compound, space group, system, method, V/N [A^3/atom]
HfTiGe2Si2, C2, +0.8% uniaxial strain along [001], r2SCAN, 16
GeO8SiZr2, No. 82, "ε_[001] = -2.4%, uniaxial", PBEsol, 10